DFT results

adsorbate-free W (110) facet, C atom (in C6H6N; bonded to H and 2 C, and to W of the surface; C-C 1.46 to 1.47 Å, C-surface W 2.18 Å; one of 3 alike) of the adsorbed product of the step aniline → NHPh* + H* (aniline dissociates at a bond to H), adsorbed at a surface density of 0.88 × 10¹⁴ per cm²
functional: PBEsol ΔSCF on r2SCAN+rVV10 geometries
remark: not checked against measurements; the product may have lower forms
C 1s core-electron binding energy shift (ΔCEBE) relative to C attached to H and 2 C in an isolated aniline molecule (adjacent heavy atoms at 1.39 and 1.40 Å), after adding the adsorbate-free slab's work function: -0.97 eV

gaseous RhF2(NH2), name: amidodifluororhodium
functional: ωB97M-V//ωB97X-D3(BJ)
remark: a ground state's spin is unsure
cation relaxation energy (E$_{relaxed}$ − E$_{neutral}$ geometry): -0.34 eV
anion relaxation energy (E$_{relaxed}$ − E$_{neutral}$ geometry): -0.47 eV

SiH$_{4}$* dissociation to SiH$_{3}$* and H* on NiSi(010) with mixed Ni/Si termination (indexed with b < a < c)
functional: rev-vdW-DF2
Si–H distance in the transition state, breaking bond: 2.22 angstrom
magnitude of the imaginary vibrational wavenumber at the saddle point, slab kept rigid: 474 cm-1
net Bader charge on the adsorbate in the activated complex: -0.01 e
E$_{ZPE}$(TS) − E$_{ZPE}$(IS): -0.05 eV

Y-doped wurtzite Al$_{0.83}$Sc$_{0.17}$N with Y on 2.08% of cation sites, cell and ions relaxed to zero stress, single Al$_{39}$Sc$_{8}$YN$_{48}$ SQS cell
functional: DFT-LDA
remark: the same calculation in r2SCAN+rVV10 missed its lab check
k_t²: 14.6 %

ZrN [Fm$\bar{3}$m], suspended 0.44 nm diameter [111]-oriented nanowire, 10 atoms/cell, cell formula Zr$_{5}$N$_{5}$
functional: r2SCAN meta-GGA
remark: not checked against measurements; magnetic here, unlike the bulk, perhaps spuriously
per-atom excess energy E$_{exc}$ vs. bulk (0 K): 1.889 eV atom⁻¹
excess energy normalized by the nominal surface area at 0 K: 2.76 J/m²

bare Co(0001), Mo atom (bonded to 6 C, and to 2 Co of the surface) of intact adsorbed Mo(CO)6, coverage 1.19 per nm²
functional: RPBE ΔSCF on r2SCAN+rVV10 geometries
remark: not checked against measurements; at best metastable, as a reacted form is lower; less sure for a transition metal in a compound
vacuum-referenced Mo 3d5/2 binding-energy shift from Mo bonded to 6 C in gas-phase molybdenum hexacarbonyl (using the adsorbate-free surface's work function): -2.04 eV

amorphous oxide with a metal composition of In:Ga:Zn = 5:1:3, O atom (bonded to 3 In and 1 Zn at 2.03 to 2.27 Å), quenched, defect-free, sample ID 2
functional: r2SCAN meta-GGA
remark: such values missed their lab check; a learned potential made the glass
nuclear quadrupole coupling constant C_Q of ¹⁷O: 3.81 MHz
EFG asymmetry parameter η: 0.24

adsorbate-free Rh (111) facet, Si atom (bonded to 3 N, and to 2 Rh of the surface) of intact adsorbed SiH(NMe2)3, adsorbed at a surface density of 1.01 × 10¹⁴ per cm²
functional: r2SCAN+rVV10
remark: partly dissociated, with a bond stretched by over 18%; at best metastable, as a reacted form is lower
Si-N bond length (min): 1.76 angstrom
maximum Si–N bond length: 2.02 angstrom
d$_{min}$(Si_ads–Rh_surf): 2.29 angstrom
longest Si–Rh(surf) bond length: 2.58 angstrom
height along the surface normal, measured from the adsorbate-free slab's topmost heavy atom: 2.1 angstrom

an isolated pair of neutral Cd atoms, lowest electronic state found, relative to the separate atoms
functional: scalar-relativistic CCSD(T)
remark: not checked against measurements
pair potential V(r) at r = 1.8 Å: 9.982 eV
pair potential V(r) at r = 2 Å: 4.574 eV
pair potential V(r) at r = 2.2 Å: 2.134 eV
pair potential V(r) at r = 2.4 Å: 1.004 eV
pair potential V(r) at r = 2.6 Å: 0.469 eV
pair potential V(r) at r = 2.8 Å: 0.211 eV

HfO2/SiO2 on Si(001) (model 2), O atom (bonded to 2 Si at 1.64 to 1.65 Å with an angle of 152°; 1.6 Å from the defect's centre; 0.1 Å into the Si from the Si/SiO2 interface at the channel's lower face) at a Si dangling bond (backed by two Si and one O) (charge 0; spin moment 1 μB; 0.6 Å into the Si from the Si/SiO2 interface at the channel's lower face) in a stack
functional: HSE06 ΔSCF
remark: atoms' shifts narrowly missed their lab check; one small model of the interface; the mean of any spin-split line; includes this model's interface dipole
O 1s binding energy shift with respect to the average peak position within the amorphous SiO$_{2}$ on top of the channel without the defect: -1.53 eV

cubic InP [F$\bar{4}$3m], (V$_{In}$–P$_{In}$) defect complex, minimum-energy configuration at every charge state
functional: HSE06 hybrid DFT
relaxation volume in charge state -1 with the Fermi level at the valence band maximum: -37.4 Å^3
relaxation volume for q = -1, E$_{F}$ at the CBM: -51.6 Å^3
lower bound over defect orientations of the formation energy change per unit tensile biaxial strain in the (001) plane, charge -1, Fermi level at VBM: 111 meV/%
biaxial strain coefficient of the defect formation energy ((001) plane, tensile positive), highest value over all orientations, charge state -1, Fermi energy at the valence-band edge: 170 meV/%
strain derivative of the defect formation energy for uniaxial stress along [110] (tensile strain positive), charge state -1, E$_{F}$ at the VBM, minimum over defect orientations: 34 meV/%
maximum strain derivative of the defect formation energy over orientations, uniaxial tension along [110], charge state -1, Fermi level at the VBM: 85 meV/%

the reaction SiClCH3* → CH3* + SiCl* on Si-terminated IrSi(011) (axes b < a < c)
functional: harmonic transition-state theory on optB88-vdW//rev-vdW-DF2
remark: the same calculation in rev-vdW-DF2 missed its lab check on barriers
log10 k$_{fwd}$ (s⁻¹) at 200 °C: 2.6
log10 k$_{fwd}$ (s⁻¹) at 300 °C: 4.4
log10 k$_{fwd}$ (s⁻¹) at 400 °C: 5.7
log10 of the reverse rate constant in s⁻¹ at 300 °C, per site at unit coverages: 5.2

C vacancy near the interface of SiO2 on 4H-SiC(11-20), in 4H-SiC, d = 3.8 Å from interface 2, site CN = 4 (Si)
functional: HSE06 hybrid DFT
remark: one site in one model; a metastable level; a nearby site is lower; a lower state of another sort isn't counted; includes a wider rearrangement of the stack; this method missed its lab check; includes rebonding
ε$_{vert}$(+1 → 0) − E$_{VBM}$ of 4H-SiC: 2.27 eV
E$_{rel}$ (q: +1 → 0, after the vertical transition): 1.34 eV
ε$_{vert}$(0 → +1) − E$_{VBM}$ of 4H-SiC: 0.18 eV
E$_{rel}$ (q: 0 → +1, after the vertical transition): 0.75 eV
ΔQ (+1/0): 11.3 amu^½ Å

amorphous hydrogenated silicon carbonitride (a-SiCN:H) containing 39 at.% hydrogen (Si$_{36}$N$_{22}$C$_{28}$H$_{54}$ model), one N2 molecule
functional: transition-state theory on r2SCAN+rVV10
remark: not checked against measurements; the glass is a bond-switching model; uncertain by an order of magnitude or more; a real film may be far more permeable; in some cells the top is approximate, as no saddle converged, or a lower path may be missing
5-cell median of log₁₀ permeability at 25 °C in the dilute limit, with permeability in mol·m/(m²·s·Pa): -23.9
5-cell median of log₁₀ permeability at 200 °C in the dilute limit, with permeability in mol·m/(m²·s·Pa): -20.5
5-cell median of log₁₀ permeability at 400 °C in the dilute limit, with permeability in mol·m/(m²·s·Pa): -18.7

an extra H atom in amorphous Ti42Si8N50, in one cell, at the most stable site, with nearby atoms Ti 1.91, Ti 1.94, Ti 2.16 Å away
functional: r2SCAN meta-GGA
remark: a learned potential made the glass
Bader charge Q$_{B}$ of hydrogen: -0.64 e
approx. partial volume V_H: 0.2 Å^3
Δr$_{max}$ over all host atoms (found for Ti): 0.07 angstrom

one Cs adatom on freestanding monolayer h-BN with a ring vacancy of six atoms whose 6 edge atoms each bear one H
functional: HSE06+rVV10 on r2SCAN+rVV10 geometries
remark: not checked against measurements
permeation barrier across the sheet, referenced to the landing site: 2.81 eV

Cu in place of one Pd atom in the top plane of the Pd(111) surface
functional: BEEF-vdW on rescaled rev-vdW-DF2 geometries
remark: the same calculation in rev-vdW-DF2 missed its lab check on pure metals
energy to replace one palladium atom with copper using the elemental solids as reservoirs: -0.21 eV
segregation energy relative to the equivalent site 4.5 Å below the surface (negative if this site is favored): 0.07 eV

fluorinated silica glass (SiOF) at 7 at.% F (simulated as Si$_{36}$F$_{8}$O$_{68}$), one Kr atom, most stable site in a single supercell, center 3.19 Å from the nearest unperturbed host atom, shortest guest–host distance d(Kr–O) = 3.27 Å
functional: r2SCAN+rVV10
remark: not checked against measurements; the glass is a bond-switching model
gas insertion energy E$_{ins}$ (w.r.t. the free gas, negative for binding): -0.28 eV
ZPE correction to E$_{sol}$: 0.01 eV

Si(001)-2×1 surface without adsorbates, band of the rock of SiH2 bonded to two Ge (one mode per cell) at the reacting site after the step SiH2(g) → SiH2* (at neighbouring atoms of two dimers in one row (bare Ge and bare Ge)), slab model with a cell area of 2.4 nm²
functional: DFT (PBEsol)
remark: the product may have lower forms
harmonic frequency ω: 372 cm-1

gaseous Cu(OiPr)⁻, doublet, anion of: isopropoxocopper
functional: ωB97X-D3(BJ)
Cu–O interatomic distance: 1.894 angstrom

4H-SiC, (V$_{C}$–As$_{Si}$) defect complex, 4H polytype, charge 0, spin 1/2, on the hexagonal site of Si and the quasi-cubic site of C, about Cs symmetry, nucleus: Si with 4 C at 1.88 to 1.90 Å, 3.06 Å from the atom with the most spin, mean of 2 alike
functional: HSE06 hybrid DFT
remark: the isotropic part lacks core polarization
eigenvalue of A(²⁹Si) closest to zero: -25.3 MHz
²⁹Si hyperfine parameter A$_{2}$ (principal values ordered by magnitude): -25.4 MHz
silicon-29 hyperfine interaction along the principal axis of strongest coupling: -33.9 MHz

HfO$_{2}$($\bar{1}$11) (monoclinic, hydroxylated, 2.3 terminal OH nm⁻² + 2.3 bridging OH nm⁻²), C atom (in C2H7N, which has no bond to the surface; bonded to 3 H and N; one of 2 alike) of reacted Hf(NMe2)4 (split into C6H18HfN3 (on Hf and O) and C2H7N (with H from the slab, with no bond to the surface)), adsorbed at a surface density of 0.76 × 10¹⁴ per cm²
functional: PBEsol ΔSCF on r2SCAN+rVV10 geometries
remark: its lab check passed, but had no case like this; other products may be lower
C 1s XPS binding energy referred to the vacuum level of the surface before adsorption and calibrated to a single measured peak: 290.71 eV

the gas-phase reaction TaBr4 → TaBr3 + Br
functional: a collision-limit estimate on ωB97M(2)//PBE0-D3(BJ) with Lindemann falloff
remark: not checked against measurements; a ground state's spin is unsure
log10 of the upper limit to the rate constant in s⁻¹ at 300 °C in 100 Pa of N$_{2}$: -17.2

the aqueous equilibrium [NbOF3(OH)(H2O)]⁻ ⇌ [NbOF3(OH)2]²⁻ + H⁺
functional: DLPNO-CCSD(T)/CBS//B3LYP-D4 plus ωB97M-V/SMD solvation with no outer waters and a literature proton hydration energy
remark: the same calculation in ωB97M-V/SMD missed its lab check; the method's mean absolute error on like measurements is 4.4 log units
pK_a at 25 °C: 13.4